Task: estimate the HSE06 result for the Al–vacancy complex (AlSn–VO) in rutile SnO2 (charge +2, spin 1/2, about Cs symmetry, nucleus: Sn with 6 O at 2.02 to 2.26 Å, 2.26 Å from the atom with the most spin) (remark: the isotropic part lacks core polarization).
Answer: principal ¹¹⁹Sn hyperfine value (smallest in size) 69.5 MHz, principal ¹¹⁹Sn hyperfine value (middle in size) 71.4 MHz and principal ¹¹⁹Sn hyperfine value (largest in size) 83.5 MHz

Q: What does PBE0-D3(BJ)/SMD//B3LYP-D4 give for Ga–P bond cleavage in GaCl2(H2O)-PH2 (a cluster model of GaP) by HCl in aqueous solution (3 additional explicit water molecules, 1 M preassociated etchant, incoming ligand binds to the metal first) (remark: this method missed its lab check; includes the metal's uptake of water; the metal may hold too few waters)?
A: The Gibbs energy of the reactant complex relative to the separated reactants (25 °C) is 2.9 kJ/mol, the Gibbs energy of the first transition state relative to the separated reactants (H transfer, 25 °C) is 22.8 kJ/mol, the Gibbs energy of the first intermediate relative to the separated reactants (with the bond whole and no new group other than water on the metal, 25 °C) is 3.0 kJ/mol, the Gibbs energy of the second transition state relative to the separated reactants (Ga-Cl forms, 25 °C) is 20.9 kJ/mol, the Gibbs energy of the second intermediate relative to the separated reactants (with the bond whole and a new group other than water on the metal, 25 °C) is -11.8 kJ/mol and the Gibbs energy of the product complex relative to the separated reactants (25 °C) is -30.5 kJ/mol.

Q: What does r2SCAN+rVV10 give for Mo(CO)6 adsorbed on a full inhibitor layer of butylamine (bound by BuNH2 → C4H11N*; 1.7 per nm²) on NH2/NH-terminated amorphous Si3N4 (4.3 NH2/nm², 4.3 NH/nm²) (1.16 nm² of surface per supercell) (remark: one patch of a glass that a learned potential made; the slab has a lower form)?
A: The shortest distance from the molecule's O to the surface's H is 2.45 Å, the height of the precursor's Mo above the undisturbed layer's top heavy atom is 0.8 Å and the net Bader charge of the adsorbed molecule is -0.05 e.

Q: What does HSE06-D3//r2SCAN+rVV10 give for H2 adsorbed on OH-terminated amorphous InGaZnO4 (6.9 OH nm⁻²) (adsorbed as the whole molecule, 0.86 per square nanometre) (remark: not checked against measurements; one small patch, and a learned potential made the glass; the surface is metastable, as it has a lower form)?
A: The adsorption energy (negative if bound) is -0.15 eV.

Q: What does optB88-vdW//rev-vdW-DF2 give for the elementary step Al(C2H5)2* + TiI4* → Al(C2H5)2I* + TiI3* on Al-terminated Al3Ti(110) (remark: this method puts whole depositions too far uphill)?
A: The reaction energy (each species adsorbed separately) is 0.04 eV.

Q: What does harmonic transition-state theory on r2SCAN+rVV10//rev-vdW-DF2 give for the bond-breaking step CO2* → CO* + O* on oxygen-precovered ruthenium (0001), 9.8 O nm⁻² (slab area 1.02 × 10⁻¹⁴ cm² per cell) (remark: the same calculation in rev-vdW-DF2 missed its lab check on clean surfaces' barriers)?
A: The log10 of the forward rate constant in s⁻¹ (200 °C) is 2.9, the log10 of the forward rate constant in s⁻¹ (300 °C) is 4.3, the log10 of the forward rate constant in s⁻¹ (400 °C) is 5.3, the log10 of the backward rate constant in s⁻¹ (300 °C, per site at unit coverages) is 0.3 and the log10 of the reaction probability per collision from the gas (300 °C, if the layer doesn't block it) is -7.5.

Task: estimate the r2SCAN-D4/SMD//B3LYP-D4 result for the wet-etch step in which F⁻(aq) cleaves the Si-Si bond of SiH(GeH3)2-SiH3 (cluster model of SiGe) (3 extra explicit H2O, [etchant] = 1 M, associative pathway) (remark: this method missed its lab check).
Answer: Gibbs energy barrier at 25 °C (largest rise from the reactants or any minimum reached first) 112.6 kJ/mol and log10 of the Eyring rate per bond in s⁻¹ (25 °C, 1 mol/L of etchant) -6.9

Q: What does transition-state theory on HSE06-D3(BJ)//r2SCAN+rVV10 give for the reaction Si2H6(g) → SiH3* + SiH3* (dissociative adsorption; SiH3 goes to the Si atom and SiH3 to the Ga atom) at the two atoms of one dimer (bare Si and bare Ga) on otherwise hydrogen-covered silicon (001)-(2×1) surface (slab model with a 2.36 nm² lateral cell) (remark: r2SCAN+rVV10 missed its lab check on barriers)?
A: The log10 of the rate of crossing the barrier in s⁻¹ (from the gas at 1 Torr, per free site, 400 °C) is 2.6, the log10 of the rate of crossing the barrier in s⁻¹ (from the gas at 1 Torr, per free site, 600 °C) is 2.6, the log10 of the rate of crossing the barrier in s⁻¹ (from the gas at 1 Torr, per free site, 800 °C) is 2.6, the log10 of the rate of crossing the barrier in s⁻¹ (from the gas at 1 Torr, per free site, 1000 °C) is 2.7, the log10 of the rate constant of crossing the barrier in s⁻¹ (from the adsorbed state, 400 °C) is 8.7 and the log10 of the rate constant of crossing the barrier in s⁻¹ (from the adsorbed state, 600 °C) is 9.5.

Task: estimate the r2SCAN result for In on W's site at the coherent twin boundary on (112) in W [Im-3m].
Answer: Bader charge of In (on the site nearest the fault plane) 0.10 e, distance from In to its nearest atom (on the site nearest the fault plane) 2.81 Å, Bader charge of In (far from the fault) 0.10 e, distance from In to its nearest atom (far from the fault) 2.812 Å and relaxation volume (far from the fault) 3.4 Å³

Q: What does HSE06 ΔSCF on r2SCAN+rVV10 geometries give for a C atom (bonded to 3 H and S) of intact adsorbed MeSH on amorphous HfO2 with 6.7 OH per nm² (coverage 0.84 per nm²) (remark: not checked against measurements; one small patch, and a learned potential made the glass)?
A: The core-level C 1s binding-energy shift (relative to C bonded to 3 H and S in gaseous MeSH) is -1.15 eV.

Task: estimate the DD-PBE0 on r2SCAN geometries result for a single Li interstitial in amorphous SiOₓ, x = 1.5 (electron chemical potential at midgap) (remark: not checked against measurements; the glass is a bond-switching model).
Answer: most stable charge state 1 e

Task: estimate the r2SCAN+rVV10 result for the removal of one surface atom as CuCl(g) on copper (111) surface, bare before adsorption, with 18.2 × 10¹⁴ Cl atoms/cm² adsorbed (periodic surface cell, 0.66 nm² in area) (remark: not checked against measurements; a rebuilt layer, which a real surface needn't reach; an upper bound; r2SCAN+rVV10's magnetism here may be an artefact).
Answer: removal energy (at the easiest site found, with any ligands taken from the surface) 2.69 eV

Task: estimate the ωB97X-D3(BJ) result for the gas-phase oxidative addition Rh(EtCp)(CO) + SiH4 → RhH(EtCp)(SiH3)(CO).
Answer: Hirshfeld charge on the Rh in the product 0.24 e

Task: estimate the ωB97M-V//ωB97X-D3(BJ) result for the dissociative attachment process e + HfHCl3 → H⁻ + HfCl3 in the gas phase (remark: not checked against measurements).
Answer: thermochemical threshold energy at 0 K 2.52 eV

Task: estimate the r2SCAN result for B on Ga's site next to a vacancy of Ga in wurtzite GaN [P63mc] (net spin 1 μB at charge +2 and 0 μB at charge +1, in a metastable form at charge +1) (remark: the same atoms are lower as another defect; the spin is unsure; may be a broken-symmetry spin state; one charge would lose its carrier to a band).
Answer: mass-weighted displacement ΔQ between the charge states (+2/+1) 1.77 amu^½ Å and largest displacement of an atom between the charge states (+2/+1) 0.20 Å

Q: What does HSE06 give for C in an interstitial position (C_i) in beta-Ga2O3 [C2/m] (net magnetization 0 μB (q = +4), 1 μB (q = +3)) (remark: one charge is never the lowest (negative U); such values missed their lab check)?
A: The relaxation energy (charge +4, from the geometry of charge +3) is 2.27 eV, the Huang Rhys factor (charge +4, from the geometry of charge +3) is 49, the effective phonon energy (charge +4, along the +4/+3 configuration coordinate) is 44 meV and the effective phonon energy (charge +3, along the +4/+3 configuration coordinate) is 47 meV.

Q: What does DD-r2SCAN give for a Ga dopant on a Si site (GaSi) in 4H-SiC (most stable geometry for each charge state) (remark: not checked against measurements)?
A: The transition level above valence band (0/-1) is 0.45 eV, the pressure coefficient of the transition level's height above the valence band (0/-1) is 1 meV/GPa and the pressure coefficient of the transition level's depth below the conduction band (0/-1) is 2 meV/GPa.
Measurements on SiC (4H, P63mc) find a defect level above the valence band of 267 meV (for Ga, acceptor, cubic site, photoluminescence).

Task: estimate the r2SCAN+rVV10 result for an inhibitor layer of butylphosphonic acid (bound by BuPO3H2 → PC4H10O3* + ½ H2) on bare (110) face of molybdenum (grafting density 0.7 molecules/nm², 1.54 nm² simulation cell).
Answer: work function 4.01 eV

Task: estimate the HSE06 result for a threefold-coordinated Si atom with one dangling bond and three C neighbours, near the interface between Al2O3 and 4H-SiC(0001) (0.9 Å into the 4H-SiC from interface 1, the Si face, (0001), of 4H-SiC against Al2O3, Fermi level at the VBM of 4H-SiC, against H2 molecules) (remark: one site in one model; not checked against measurements).
Answer: formation energy from the H-passivated site (charge +1) -0.18 eV, formation energy from the H-passivated site (charge 0) 1.47 eV and formation energy from the H-passivated site (charge -1) 3.99 eV

Q: What does r2SCAN give for a C dopant on an O site (CO) in alpha-Al2O3 (charge -2, atom: C with 5 Al at 1.88 to 2.00 Å, part of the defect)?
A: The Bader charge of C (ground state) is -2.93 e.

Task: estimate the PBE0-D3(BJ) result for the gas-phase reaction WO2 → WO + O (remark: not checked against measurements; spin-orbit coupling is treated only roughly; a ground state's spin is unsure).
Answer: bond dissociation enthalpy at 298 K 651.3 kJ/mol and reaction entropy at 298 K and 1 bar 123 J/(mol K)

Q: What does r2SCAN+SOC + Boltzmann transport with a constant mean free path give for Li2AuGa [F-43m] (cell and coordinates from the r²SCAN meta-GGA) (remark: the same calculation in r2SCAN missed its lab check)?
A: The apparent carrier density from the size of the mean Hall coefficient at 295 K is 11.1 ×10²² cm⁻³ and the Hall mobility at 295 K per nm of mean free path is 0.616 cm²/(V s).

Task: estimate the PBEsol + Landauer transport result for NiAl (CsCl structure) Σ3 (112)[1-10] STGB containing Ta substituted for Ni (with 4.98 solute atoms per square nanometre) (remark: the same calculation in r2SCAN missed its lab check on pure metals' clean boundaries; may not be converged).
Answer: specific resistance added to the clean boundary's 0.922 fΩ m², specific resistance 1.20 fΩ m², mean electron reflection probability 55.8 % and Landauer conductance per area 0.4642 ×10¹⁵ S/m²

Task: estimate the RPBE result for W substituting for Co at the Σ11 (113)[1-10] symmetric tilt grain boundary in fluorite CoSi2 (one solute atom per 0.94 nm²) (remark: not checked against measurements).
Answer: segregation energy from a substitutional site in bulk CoSi2 (negative if bound) (most stable site) -1.65 eV